{"formula": "Co", "case": "(0001) slab, approximately 10 Å thick, with Ir on the outermost Co sites", "xc": "PBE", "⟨dNN⟩ [Å]": 2.486, "thickness between the outermost atoms [Å]": 8.408, "first-neighbor distance from a substitutional site to the film's host atoms [Å]": 2.608}
{"formula": "(001) rocksalt InN surface", "sg": "Fm-3m", "case": "7.0-Å-thick slab", "xc": "PBEsol", "⟨dNN⟩ [Å]": 2.301, "film thickness (nucleus to nucleus) [Å]": 4.609, "separation of the closest pair of atoms [Å]": 2.298}
{"formula": "Cu6Zn", "sg": "C2/m", "case": "(100) surface, 15.4 Å film", "xc": "PBEsol", "⟨dNN⟩ [Å]": 2.507, "film thickness (nucleus to nucleus) [Å]": 14.47, "separation of the closest pair of atoms [Å]": 2.471}
{"formula": "(110) tetragonal intermetallic W4Mo3 surface", "sg": "I4/mmm", "case": "8.9-Å-thick slab", "xc": "r²SCAN", "⟨dNN⟩ [Å]": 2.667, "film thickness (nucleus to nucleus) [Å]": 6.611, "separation of the closest pair of atoms [Å]": 2.653}
{"formula": "orthorhombic Bi2O2BrCl", "sg": "Imma", "case": "2D sheet, 2-layer slab", "xc": "r2SCAN+D3(BJ)", "⟨dNN⟩ [Å]": 2.584, "thickness between the outermost atoms [Å]": 13.67, "average layer-to-layer distance [Å]": 7.927}
{"formula": "tetragonal Fe2As (iron arsenide)", "sg": "P4/nmm", "case": "(001) slab, 17.3-Å-thick slab", "xc": "PBEsol", "⟨dNN⟩ [Å]": 2.377, "film thickness (nucleus to nucleus) [Å]": 14.94, "separation of the closest pair of atoms [Å]": 2.330}
{"formula": "(001) MnP-type PdGe surface", "sg": "Pnma", "case": "6.2-Å-thick slab", "xc": "PBEsol", "⟨dNN⟩ [Å]": 2.473, "film thickness (nucleus to nucleus) [Å]": 4.988, "separation of the closest pair of atoms [Å]": 2.462}
{"formula": "FePtGa2", "sg": "P4/mmm", "case": "(110) surface, 10.5 Å film", "xc": "PBEsol", "remark": "doubtful", "⟨dNN⟩ [Å]": 2.499, "film thickness (nucleus to nucleus) [Å]": 8.743, "separation of the closest pair of atoms [Å]": 2.409}